crystal & symmetry & system & theory & remark & magnetic moment per atom [μB per atom] \\
\hline
CuAg$_{2}$SrF$_{8}$ & I$\bar{4}$, tetragonal & - & GGA-PBEsol & - & 0.08 \\
InCu$_{3}$AuCo & P3m1, trigonal & - & GGA-PBEsol & - & 0.22 \\
PdFeSe$_{4}$ & C2/m, monoclinic & spins parallel & LDA & - & 0.20 \\
Hf2CuCo3 & P63/mmc & - & GGA-PBEsol & - & 0.10 \\
VFeRhPt & Pmmm & - & GGA-PBEsol & doubtful & 0.42 \\
MnK$_{2}$CsS$_{4}$ & I$\bar{4}$2m, tetragonal & - & HSE06 & - & 0.25 \\
Hf$_{2}$Mn$_{2}$CSi$_{2}$ & I4/mmm, tetragonal & spins alternating (001) planes & HISS & - & 0.00 \\
AlMn$_{3}$B$_{4}$ & Pmmm, orthorhombic & -1% biaxial strain in the (001) plane & GGA-PBEsol & - & 0.26 \\
RuCa$_{2}$LiO$_{6}$ & I4/m, tetragonal & +0.8% uniaxial strain along [110] & r2SCAN+D3(BJ)-ATM & - & 0.10 \\
Rb₂MoF₆ & P3̄m1, trigonal & - & LDA & - & 0.22 \\
RuMnBr$_{6}$ & C2/m, monoclinic & -2.4% biaxial strain in the (010) plane & rev-vdW-DF2 & - & 0.67 \\
CoIrLu$_{2}$ & P4/mmm, tetragonal & - & LAK & - & 0.12 \\